With rev-vdW-DF2, we obtain for Hf4Se5S3 [Pm] (remark: doubtful: it includes the strain energy of another functional's geometry) a formation enthalpy of -1.51 eV per atom. With r2SCAN+rVV10, we obtain for V3HfSSe7 [Cm] a formation enthalpy of -1.03 eV per atom. With BLYP, we obtain for FeMn2PtNi4 [Pmmm] (remark: not the ground state; doubtful: it includes the strain energy of another functional's geometry) a formation enthalpy of -0.12 eV per atom. With DFT (LDA), we obtain for C5H9Cl4Hg2NO2 [P1] (remark: doubtful: it includes the strain energy of another functional's geometry) a formation enthalpy of -0.57 eV per atom. Calculations on VNi3 [P63/mmc] with WC (remark: doubtful: it includes the strain energy of another functional's geometry) yield a formation enthalpy of -0.25 eV per atom. Calculations on Au2Ag3NiIn2 [Amm2] with MS-B86bl (remark: doubtful: it includes the strain energy of another functional's geometry) yield a formation enthalpy of -0.06 eV per atom. With PET-OMAD-S (machine-learned potential), we obtain for In4AlP2Sb3 [C2] a formation enthalpy of -0.14 eV per atom. With DFT-HSE06, we obtain for CaAu4P2 [R-3m] (remark: doubtful: it includes the strain energy of another functional's geometry) a formation enthalpy of -0.24 eV per atom. Calculations on WPt7 [I4/mmm] with DFT-PBEsol yield a formation enthalpy of -0.16 eV per atom. Calculations on BaTi2AlO6 [Cm] with MS-PBEl (remark: doubtful: it includes the strain energy of another functional's geometry) yield a formation enthalpy of -2.80 eV per atom. Calculations on PdAuIn3 [P2/m] with N12 (remark: doubtful: it includes the strain energy of another functional's geometry) yield a formation enthalpy of -0.28 eV per atom. With DFT-r2SCAN, we obtain for KMg3CdP3 [Pmm2] a formation enthalpy of -0.65 eV per atom. Calculations on In4SeS [P-3m1] with rVV10 yield a formation enthalpy of -0.36 eV per atom. With DFT (LDA), we obtain for Sr2PdH4 [I4/mmm] (remark: doubtful: it includes the strain energy of another functional's geometry) a formation enthalpy of -0.64 eV per atom. Experimentally, Cu2GeSe3 (Imm2) has a formation enthalpy of -174.5 kJ/mol (298 K, EMF). Calculations on orthorhombic Cu2GeSe3 with DFT (LDA) (remark: doubtful: it includes the strain energy of another functional's geometry) yield a formation enthalpy of -0.22 eV per atom. With DFT-r2SCAN, we obtain for SrYMg4Pt2 [Amm2] a formation enthalpy of -0.68 eV per atom.